DFT results

At the rev-vdW-DF2 level, the band of the antisymmetric C-H stretch of CH2 bonded to C and N (the lower in wavenumber of 2 such; one mode per cell) at the reacting site after the step Hf(NEtMe)4 → Hf(NEtMe)3* + NEtMe* on bare p(2x2) Si(100) slab with buckled Si–Si dimers (computational cell 1.2 nm² in area) (remark: the product may have lower forms) shows a harmonic frequency of 2866 1/cm.
At the rev-vdW-DF2 level, the band of the O-H stretch of OH bonded to Si (2 modes per cell) at the reacting site before the step O-H* + Ru(EtCp)(dmpd) → O-Ru(EtCp)* + Hdmpd (dmpd = 2,4-dimethylpentadienyl) on α-cristobalite SiO2(101) surface with 4.9 single silanol groups per nm² (computational cell 1.6 nm² in area) (remark: such values missed their lab check in r2SCAN+rVV10) shows an intensity-weighted mean harmonic frequency of 3622 1/cm.